compound	space group	case	theory	result	experiment
AuSn5Se4	I4/m	-	r2SCAN+rVV10	D$_{calc}$ 7.27 g/cm^3; energy relative to competing phases 54 meV atom⁻¹; energy of cohesion 3.55 eV atom⁻¹; total density of states (TDOS) at E$_{F}$ 0.28 per eV per atom	-
Er$_{3}$O$_{2}$F$_{5}$	Pnma, no. 62	-	r2SCAN+rVV10	D$_{calc}$ 8.52 g/cm^3; energy relative to competing phases -14 meV atom⁻¹	-
Pb$_{31}$GeSe$_{32}$	R3m, no. 160	-	DFT-LDA	D$_{calc}$ 8.54 g/cm^3; energy relative to competing phases 5 meV atom⁻¹	-
La$_{3}$ZrSb$_{5}$	P6$_{3}$/mcm, no. 193	-	r2SCAN+rVV10	D$_{calc}$ 7.24 g/cm^3; energy relative to competing phases -16 meV atom⁻¹; energy of cohesion 4.88 eV atom⁻¹; total density of states (TDOS) at E$_{F}$ 0.35 per eV per atom	-
ZrAgIn	P$\bar{6}$m2, no. 187	-	DFT (r2SCAN)	D$_{calc}$ 8.42 g/cm^3; energy relative to competing phases 42 meV atom⁻¹; energy of cohesion 3.90 eV atom⁻¹; total density of states (TDOS) at E$_{F}$ 0.29 per eV per atom	-
TiRhAs	Pnma, no. 62	-	DFT (r2SCAN)	D$_{calc}$ 8.36 g/cm^3; energy relative to competing phases 53 meV atom⁻¹; energy of cohesion 5.28 eV atom⁻¹; total density of states (TDOS) at E$_{F}$ 0.14 per eV per atom	-
SrMg7Zn56O64	Cm	-	DFT (r2SCAN)	D$_{calc}$ 5.38 g/cm^3; energy relative to competing phases 19 meV atom⁻¹; energy of cohesion 3.96 eV atom⁻¹	-
double perovskite Ba$_{2}$ScNbO$_{6}$	-	-	DFT (r2SCAN)	D$_{calc}$ 6.04 g/cm^3; energy relative to competing phases -88 meV atom⁻¹; energy of cohesion 6.58 eV atom⁻¹	-
HoAgTe$_{2}$	P$\bar{4}$2$_{1}$m, no. 113	-	r2SCAN+rVV10	D$_{calc}$ 7.58 g/cm^3; energy relative to competing phases 0 meV atom⁻¹	HoAgTe2 (trigonal, CuScS2 type, P3m1): density 7.8 g/cm³ (X-ray)
Sr$_{2}$RhZn	Pnma, no. 62	-	DFT (r2SCAN)	D$_{calc}$ 5.05 g/cm^3; energy relative to competing phases 34 meV atom⁻¹; energy of cohesion 2.96 eV atom⁻¹; total density of states (TDOS) at E$_{F}$ 0.44 per eV per atom	-
Pd18Ge9F	P3	no spin	DFT (r2SCAN)	D$_{calc}$ 10.21 g/cm^3; energy of cohesion 4.45 eV atom⁻¹; total density of states (TDOS) at E$_{F}$ 0.307 per eV per atom	-
LiCa$_{2}$Cu$_{2}$	Cmmm, no. 65	-	r2SCAN+rVV10	D$_{calc}$ 3.02 g/cm^3; energy relative to competing phases 26 meV atom⁻¹; energy of cohesion 2.90 eV atom⁻¹; total density of states (TDOS) at E$_{F}$ 0.53 per eV per atom	-